First-principles data

Rb₃PaS₈ in I-42m by r2SCAN+rVV10 shifted to the HSE06 gap => refractive index n (λ → ∞) 2.12, ion-clamped dielectric constant 4.48, n at 589 nm 2.26, Δn(λ → ∞) 0.181, birefringence Δn at 589 nm 0.191, Abbe's number 7.2
AgMgF₆ in P-31c by r2SCAN shifted to the HSE06 gap => refractive index n (λ → ∞) 1.96, ion-clamped dielectric constant 3.84, n at 589 nm 2.24, Δn(λ → ∞) 0.068, birefringence Δn at 589 nm 0.234, optical absorption edge at 1 μm⁻¹ (direct transitions only) 2.14 eV
orthorhombic samarium fluoride by r2SCAN shifted to the HSE06 gap => refractive index n (λ → ∞) 1.58, ion-clamped dielectric constant 2.51, n at 589 nm 1.59, Δn(λ → ∞) 0.031, birefringence Δn at 589 nm 0.032, Abbe's number 98 [observed: SmF3 (phase not stated): refractive index = 1.595 (at 589 nm, only one index listed)]
SrPb₂MnCl₈ in P2/m by r2SCAN+U+rVV10 shifted to the HSE06 gap => refractive index n (λ → ∞) 1.90, ion-clamped dielectric constant 3.59, n at 589 nm 1.95, Δn(λ → ∞) 0.027, birefringence Δn at 589 nm 0.026, Abbe's number 25
HfTe₂S₆ in C2/m by r2SCAN+rVV10 shifted to the HSE06 gap => refractive index n (λ → ∞) 3.52, ion-clamped dielectric constant 12.4, n at 589 nm 4.78, Δn(λ → ∞) 0.857, birefringence Δn at 589 nm 2.012, optical absorption edge at 1 μm⁻¹ (direct transitions only) 1.59 eV
YBiHgO₄ in C2/m by r2SCAN shifted to the HSE06 gap => refractive index n (λ → ∞) 2.26, ion-clamped dielectric constant 5.12, n at 589 nm 2.36, Δn(λ → ∞) 0.217, birefringence Δn at 589 nm 0.263, Abbe's number 16
MnTiO4 in Cccm by r2SCAN+U shifted to the HSE06 gap => refractive index n (λ → ∞) 2.37, ion-clamped dielectric constant 5.63, n at 589 nm 2.49, Δn(λ → ∞) 0.167, birefringence Δn at 589 nm 0.186, Abbe's number 15
KTlAl₂Cl₈ in R-3 by r2SCAN shifted to the HSE06 gap with spin–orbit coupling => refractive index n (λ → ∞) 1.69, ion-clamped dielectric constant 2.86, n at 589 nm 1.72, Δn(λ → ∞) 0.012, birefringence Δn at 589 nm 0.013, Abbe's number 40
Rb₃Pm₃PaS₈ in R-3m by r2SCAN+rVV10 shifted to the HSE06 gap => refractive index n (λ → ∞) 2.09, ion-clamped dielectric constant 4.37, n at 589 nm 2.12, Δn(λ → ∞) 0.144, birefringence Δn at 589 nm 0.153, optical absorption edge at 1 μm⁻¹ (direct transitions only) 1.96 eV
Cu2F5 in C2/c by r2SCAN shifted to the HSE06 gap => refractive index n (λ → ∞) 2.80, ion-clamped dielectric constant 7.83, Δn(λ → ∞) 1.729, birefringence Δn at 589 nm 2.085, optical absorption edge at 1 μm⁻¹ (direct transitions only) 1.16 eV, theoretical onset–gap separation (E_onset − E_gap) 0.00 eV
Mg₆MnSe₈ in Fm-3m by r2SCAN shifted to the HSE06 gap => refractive index n (λ → ∞) 2.76, ion-clamped dielectric constant 7.61, n at 589 nm 2.86, optical absorption edge at 1 μm⁻¹ (direct transitions only) 1.22 eV, theoretical onset–gap separation (E_onset − E_gap) 0.53 eV, optical absorption edge at 10 μm⁻¹ (direct transitions only) 1.50 eV
CsAg₂AuS₂ in C2/m by r2SCAN+rVV10 shifted to the HSE06 gap => refractive index n (λ → ∞) 2.31, ion-clamped dielectric constant 5.34, n at 589 nm 2.48, Δn(λ → ∞) 0.222, birefringence Δn at 589 nm 0.320, Abbe's number 9.1
Pb2IF3 in Cmcm by r2SCAN shifted to the HSE06 gap => refractive index n (λ → ∞) 2.02, ion-clamped dielectric constant 4.07, n at 589 nm 2.10, Δn(λ → ∞) 0.080, birefringence Δn at 589 nm 0.108, Abbe's number 17
Sr₄PbCl₁₀ in I4/m by r2SCAN+rVV10 shifted to the HSE06 gap => refractive index n (λ → ∞) 1.79, ion-clamped dielectric constant 3.20, n at 589 nm 1.82, Δn(λ → ∞) 0.001, birefringence Δn at 589 nm 0.001, Abbe's number 35
Ca₄AsNTe in Cmcm by r2SCAN+rVV10 shifted to the HSE06 gap => refractive index n (λ → ∞) 2.59, ion-clamped dielectric constant 6.70, n at 589 nm 2.90, Δn(λ → ∞) 0.064, birefringence Δn at 589 nm 0.117, optical absorption edge at 1 μm⁻¹ (direct transitions only) 1.85 eV
cesium cyanate in Ima2 by r2SCAN shifted to the HSE06 gap => refractive index n (λ → ∞) 1.60, ion-clamped dielectric constant 2.56, n at 589 nm 1.62, Δn(λ → ∞) 0.149, birefringence Δn at 589 nm 0.158, Abbe's number 53
SrZnAsCl in R-3m by r2SCAN+rVV10 shifted to the HSE06 gap => refractive index n (λ → ∞) 2.55, ion-clamped dielectric constant 6.53, n at 589 nm 2.99, Δn(λ → ∞) 0.205, birefringence Δn at 589 nm 0.585, optical absorption edge at 1 μm⁻¹ (direct transitions only) 2.14 eV
KLYF in P2₁/c by r2SCAN shifted to the HSE06 gap => refractive index n (λ → ∞) 1.45, ion-clamped dielectric constant 2.09, n at 589 nm 1.45, Δn(λ → ∞) 0.004, birefringence Δn at 589 nm 0.004, Abbe's number 100
Fr2NaScCl6 in Fm-3m by r2SCAN+rVV10 shifted to the HSE06 gap => refractive index n (λ → ∞) 1.73, ion-clamped dielectric constant 3.01, n at 589 nm 1.76, Abbe's number 40, optical absorption edge at 1 μm⁻¹ (direct transitions only) 5.66 eV, theoretical onset–gap separation (E_onset − E_gap) 0.11 eV
Zn₂GeSiAs₄ in I-42m by r2SCAN shifted to the HSE06 gap => refractive index n (λ → ∞) 3.53, ion-clamped dielectric constant 12.5, n at 589 nm 3.52, Δn(λ → ∞) 0.001, birefringence Δn at 589 nm 0.582, optical absorption edge at 1 μm⁻¹ (direct transitions only) 0.61 eV
C13H9ClOS in P21 by r2SCAN+rVV10 shifted to the HSE06 gap => refractive index n (λ → ∞) 1.95, ion-clamped dielectric constant 3.82, n at 589 nm 2.09, Δn(λ → ∞) 0.002, birefringence Δn at 589 nm 0.091, Abbe's number 7.0
HgZrI₂ in R3m by r2SCAN+rVV10 shifted to the HSE06 gap => refractive index n (λ → ∞) 3.08, ion-clamped dielectric constant 9.47, n at 589 nm 3.49, Δn(λ → ∞) 0.625, birefringence Δn at 589 nm 1.385, optical absorption edge at 1 μm⁻¹ (direct transitions only) 1.65 eV
C₃H₄BN₂Cl₃ in P-1 by r2SCAN+rVV10 shifted to the HSE06 gap => refractive index n (λ → ∞) 1.71, ion-clamped dielectric constant 2.92, n at 589 nm 1.73, Δn(λ → ∞) 0.159, birefringence Δn at 589 nm 0.171, Abbe's number 43
Ca₂AuP in Fm-3m by r2SCAN shifted to the HSE06 gap => refractive index n (λ → ∞) 5.18, ion-clamped dielectric constant 26.8, n at 589 nm 3.86, optical absorption edge at 1 μm⁻¹ (direct transitions only) 0.66 eV, theoretical onset–gap separation (E_onset − E_gap) 0.04 eV, optical absorption edge at 10 μm⁻¹ (direct transitions only) 0.91 eV
Fe2O(CO3)2 in P321 by r2SCAN+U shifted to the HSE06 gap => refractive index n (λ → ∞) 1.58, ion-clamped dielectric constant 2.51, n at 589 nm 1.62, Δn(λ → ∞) 0.051, birefringence Δn at 589 nm 0.069, Abbe's number 21
C₃₀H₂₆Cu₃N₄O₁₀ in P-1 by r2SCAN+rVV10 shifted to the HSE06 gap => refractive index n (λ → ∞) 1.94, ion-clamped dielectric constant 3.75, n at 589 nm 2.14, Δn(λ → ∞) 0.622, birefringence Δn at 589 nm 0.940, optical absorption edge at 1 μm⁻¹ (direct transitions only) 2.16 eV
BaS3 in Aea2 by r2SCAN+rVV10 shifted to the HSE06 gap => refractive index n (λ → ∞) 2.19, ion-clamped dielectric constant 4.79, n at 589 nm 2.31, Δn(λ → ∞) 0.137, birefringence Δn at 589 nm 0.152, optical absorption edge at 1 μm⁻¹ (direct transitions only) 2.65 eV
C₁₃H₂₀Br₂N₄Ni in P-1 by r2SCAN+rVV10 shifted to the HSE06 gap => refractive index n (λ → ∞) 1.69, ion-clamped dielectric constant 2.87, n at 589 nm 1.72, Δn(λ → ∞) 0.099, birefringence Δn at 589 nm 0.108, Abbe's number 36
C16H8F4N2S2 in P21/c by r2SCAN+rVV10 shifted to the HSE06 gap => refractive index n (λ → ∞) 1.85, ion-clamped dielectric constant 3.42, n at 589 nm 1.91, Δn(λ → ∞) 0.123, birefringence Δn at 589 nm 0.140, Abbe's number 17
Cs₅KBi₂ in P-6m2 by r2SCAN+rVV10 shifted to the HSE06 gap => refractive index n (λ → ∞) 2.77, ion-clamped dielectric constant 7.66, n at 589 nm 2.22, Δn(λ → ∞) 0.096, birefringence Δn at 589 nm 0.801, optical absorption edge at 1 μm⁻¹ (direct transitions only) 0.71 eV
GaS in R3m by r2SCAN+rVV10 shifted to the HSE06 gap => refractive index n (λ → ∞) 2.49, ion-clamped dielectric constant 6.20, n at 589 nm 2.63, Δn(λ → ∞) 0.047, birefringence Δn at 589 nm 0.020, optical absorption edge at 1 μm⁻¹ (direct transitions only) 2.92 eV [observed: GaS (P63/mmc): refractive index = 2.715 (at 633 nm); GaS (hexagonal, P63/mmc): electronic permittivity = 5.3 (along c)]
PdCrTiO₆ in P4₂nm by r2SCAN shifted to the HSE06 gap => refractive index n (λ → ∞) 2.98, ion-clamped dielectric constant 8.85, n at 589 nm 3.37, Δn(λ → ∞) 0.188, birefringence Δn at 589 nm 0.501, optical absorption edge at 1 μm⁻¹ (direct transitions only) 1.96 eV